Computed values

DFT (PBEsol) gives (Zn, Ti) co-doped layered hexagonal Al₀.₆₇Sc₀.₃₃N with 2.08% Zn and 2.08% Ti on the cation sites, layers held flat (0 GPa, Al₃₀Sc₁₆TiZnN₄₈ quasirandom supercell, single configuration) (remark: not checked against measurements) a relative energy with respect to the wurtzite phase of 30.8 meV per formula unit.

DFT-LDA gives rock salt AlN with Zn on 4.17% of the cation sites and O on 4.17% of the anion sites (stress-free, one quasi-random Al46Zn2N46O2 cell) (remark: the same calculation in r2SCAN+rVV10 missed its lab check) a relative energy with respect to the wurtzite phase of 214.6 meV per formula unit.

r2SCAN meta-GGA gives zincblende GaN with 25% Nd cation substitution (0 GPa, Ga₃₆Nd₁₂N₄₈ quasirandom supercell, single configuration) (remark: not checked against measurements) a relative energy with respect to the wurtzite phase of 73.4 meV per formula unit.

r2SCAN meta-GGA gives layered hexagonal BeO doped with 8.33 cat% Zn, held flat (0 GPa, Be₄₄Zn₄O₄₈ quasirandom supercell, single configuration) (remark: not checked against measurements) a relative energy with respect to the wurtzite phase of 251.9 meV per formula unit.

r2SCAN+rVV10 predicts that zinc blende AlN with As on 4.17% of the anion sites (stress-free, Al48N46As2 cell) (remark: not checked against measurements) has a relative energy with respect to the wurtzite phase of 55.4 meV per formula unit.

r2SCAN meta-GGA predicts that zinc blende AlN with Sr on 4.17% of the cation sites and Ge on 4.17% of the cation sites (stress-free, one quasi-random Al44Sr2Ge2N48 cell) (remark: not checked against measurements) has a relative energy with respect to the wurtzite phase of 64.9 meV per formula unit.

DFT (PBEsol) gives Zn/Hf co-doped rocksalt Al₀.₇₅Sc₀.₂₅N with 4.17% Zn and 4.17% Hf on the cation sites (0 GPa, Al₃₂Sc₁₂Hf₂Zn₂N₄₈ quasirandom supercell, single configuration) (remark: the same calculation in r2SCAN+rVV10 missed its lab check) a relative energy with respect to the wurtzite phase of 71.9 meV per formula unit.

DFT (PBEsol) gives Li-P codoped zincblende AlN with 8.33% and 8.33% of the cations replaced, respectively (0 GPa, Al₄₀Li₄P₄N₄₈ quasirandom supercell, single configuration) (remark: not checked against measurements) a relative energy with respect to the wurtzite phase of -35.3 meV per formula unit.

DFT (PBEsol) gives cubic zinc-blende ZnO with La substituted on 4.17% of the cation sites and 2.08% of the cation sites left vacant for charge compensation (0 GPa, Zn₄₅La₂O₄₈ quasirandom supercell, single configuration) (remark: not checked against measurements) a relative energy with respect to the wurtzite phase of 13.4 meV per formula unit.

HSE06 on r2SCAN+rVV10 geometries gives In-Gd codoped zincblende AlN with 12.5% and 12.5% of the cations replaced, respectively (0 GPa, Al₃₆In₆Gd₆N₄₈ quasirandom supercell, single configuration) (remark: not checked against measurements) a relative energy with respect to the wurtzite phase of 58.7 meV per formula unit.

HSE06 on r2SCAN+rVV10 geometries gives (Zn, Ge) co-doped layered hexagonal AlN with 16.7% Zn and 16.7% Ge on the cation sites, layers held flat (0 GPa, Al₃₂Zn₈Ge₈N₄₈ quasirandom supercell, single configuration) (remark: not checked against measurements) a relative energy with respect to the wurtzite phase of 333.6 meV per formula unit.

r2SCAN+rVV10 predicts that Be/Sn co-doped rocksalt AlN with 8.33% Be and 8.33% Sn on the cation sites (0 GPa, Al₄₀Be₄Sn₄N₄₈ quasirandom supercell, single configuration) (remark: this method missed its lab check) has a relative energy with respect to the wurtzite phase of 367.2 meV per formula unit.

DFT-LDA predicts that Ga/Lu co-doped rocksalt AlN with 8.33% Ga and 8.33% Lu on the cation sites (0 GPa, Al₄₀Ga₄Lu₄N₄₈ quasirandom supercell, single configuration) (remark: the same calculation in r2SCAN+rVV10 missed its lab check) has a relative energy with respect to the wurtzite phase of 257.0 meV per formula unit.

DFT (PBEsol) gives zinc blende AlN with Hf on 2.08% of the cation sites and C on 2.08% of the anion sites (stress-free, one quasi-random Al47HfCN47 cell) (remark: not checked against measurements) a relative energy with respect to the wurtzite phase of 51.3 meV per formula unit.

r2SCAN+rVV10 gives zinc-blende AlN doped with 6.25% Mg on the cation sublattice and compensated by 2.08% vacancies on the N sublattice (0 GPa, Al₄₅Mg₃N₄₇ quasirandom supercell, single configuration) (remark: not checked against measurements) a relative energy with respect to the wurtzite phase of 45.9 meV per formula unit.

DFT (PBEsol) predicts that NaCl-type AlN with silicon substituting for 8.33% of the cations and carbon for 8.33% of the anions (0 GPa, Al₄₄Si₄C₄N₄₄ quasirandom supercell, single configuration) (remark: the same calculation in r2SCAN+rVV10 missed its lab check) has a relative energy with respect to the wurtzite phase of 293.0 meV per formula unit.

DFT (PBEsol) predicts that NaCl-type Al₀.₆₇Sc₀.₃₃N with silicon substituting for 4.17% of the cations and carbon for 4.17% of the anions (0 GPa, Al₃₀Sc₁₆Si₂C₂N₄₆ quasirandom supercell, single configuration) (remark: the same calculation in r2SCAN+rVV10 missed its lab check) has a relative energy with respect to the wurtzite phase of 74.0 meV per formula unit.

r2SCAN+rVV10 predicts that rock-salt Zn₀.₆₇Mg₀.₃₃O with 4.17% Hf substitution and 4.17% compensating cation vacancies (both per cation site) (0 GPa, Zn₂₈Mg₁₆Hf₂O₄₈ quasirandom supercell, single configuration) (remark: this method missed its lab check) has a relative energy with respect to the wurtzite phase of -38.7 meV per formula unit.

DFT (PBEsol) predicts that (Zn, Ge) co-doped layered hexagonal GaN with 16.7% Zn and 16.7% Ge on the cation sites, layers held flat (0 GPa, Ga₃₂Zn₈Ge₈N₄₈ quasirandom supercell, single configuration) (remark: not checked against measurements) has a relative energy with respect to the wurtzite phase of 433.5 meV per formula unit.

r2SCAN+rVV10 gives Mg-Si codoped zincblende Al₀.₆₇Sc₀.₃₃N with 8.33% and 8.33% of the cations replaced, respectively (0 GPa, Al₂₄Sc₁₆Si₄Mg₄N₄₈ quasirandom supercell, single configuration) (remark: not checked against measurements) a relative energy with respect to the wurtzite phase of 88.5 meV per formula unit.

HSE06 on r2SCAN+rVV10 geometries gives rock salt AlN with C on 4.17% of the anion sites and O on 4.17% of the anion sites (unstrained Al₄₈C₂N₄₄O₂ supercell) (remark: the same calculation in r2SCAN+rVV10 missed its lab check) a relative energy with respect to the wurtzite phase of 282.4 meV per formula unit.

r2SCAN+rVV10 gives layered hexagonal (held flat) ZnO with Na on 4.17% of the cation sites and compensating vacancies on 2.08% of the O sites (stress-free, one quasi-random Zn46Na2O47 cell) (remark: not checked against measurements) a relative energy with respect to the wurtzite phase of 81.9 meV per formula unit.

DFT-LDA predicts that Ca/Si co-doped rocksalt Al₀.₆₇Sc₀.₃₃N with 8.33% Ca and 8.33% Si on the cation sites (0 GPa, Al₂₄Sc₁₆Si₄Ca₄N₄₈ quasirandom supercell, single configuration) (remark: the same calculation in r2SCAN+rVV10 missed its lab check) has a relative energy with respect to the wurtzite phase of 75.4 meV per formula unit.

r2SCAN+rVV10 predicts that (Mg, Zr) co-doped layered hexagonal Al₀.₇₅Sc₀.₂₅N with 2.08% Mg and 2.08% Zr on the cation sites, layers held flat (0 GPa, Al₃₄Sc₁₂ZrMgN₄₈ quasirandom supercell, single configuration) (remark: not checked against measurements) has a relative energy with respect to the wurtzite phase of 104.0 meV per formula unit.

r2SCAN+rVV10 predicts that Mg-Si codoped zincblende Al₀.₇₅Sc₀.₂₅N with 8.33% and 8.33% of the cations replaced, respectively (0 GPa, Al₂₈Sc₁₂Si₄Mg₄N₄₈ quasirandom supercell, single configuration) (remark: not checked against measurements) has a relative energy with respect to the wurtzite phase of 112.7 meV per formula unit.

HSE06 on r2SCAN+rVV10 geometries gives Be-Zr codoped zincblende GaN with 25% and 25% of the cations replaced, respectively (0 GPa, Ga₂₄Be₁₂Zr₁₂N₄₈ quasirandom supercell, single configuration) (remark: not checked against measurements) a relative energy with respect to the wurtzite phase of 93.8 meV per formula unit.

HSE06 on r2SCAN+rVV10 geometries gives layered hexagonal (held flat) Al0.67Sc0.33N with As on 4.17% of the anion sites (stress-free, one quasi-random Al32Sc16N46As2 cell) (remark: not checked against measurements) a relative energy with respect to the wurtzite phase of 148.9 meV per formula unit.

DFT (PBEsol) predicts that rock salt Al0.75Sc0.25N with Ca on 4.17% of the cation sites and Hf on 4.17% of the cation sites (stress-free, one quasi-random Al32Sc12Hf2Ca2N48 cell) (remark: the same calculation in r2SCAN+rVV10 missed its lab check) has a relative energy with respect to the wurtzite phase of 65.0 meV per formula unit.

DFT-LDA predicts that (Sr, Sn) co-doped layered hexagonal GaN with 16.7% Sr and 16.7% Sn on the cation sites, layers held flat (0 GPa, Ga₃₂Sr₈Sn₈N₄₈ quasirandom supercell, single configuration) (remark: not checked against measurements) has a relative energy with respect to the wurtzite phase of 348.0 meV per formula unit.

DFT (PBEsol) gives Sr-Ti codoped zincblende AlN with 8.33% and 8.33% of the cations replaced, respectively (0 GPa, Al₄₀Sr₄Ti₄N₄₈ quasirandom supercell, single configuration) (remark: not checked against measurements) a relative energy with respect to the wurtzite phase of 44.1 meV per formula unit.

r2SCAN+rVV10 gives rock salt AlN with Ca on 4.17% of the cation sites and Ge on 4.17% of the cation sites (stress-free, one quasi-random Al44Ca2Ge2N48 cell) (remark: this method missed its lab check) a relative energy with respect to the wurtzite phase of 351.7 meV per formula unit.

HSE06 on r2SCAN+rVV10 geometries gives Ga/Gd co-doped rocksalt AlN with 16.7% Ga and 16.7% Gd on the cation sites (0 GPa, Al₃₂Ga₈Gd₈N₄₈ quasirandom supercell, single configuration) (remark: the same calculation in r2SCAN+rVV10 missed its lab check) a relative energy with respect to the wurtzite phase of 461.8 meV per formula unit.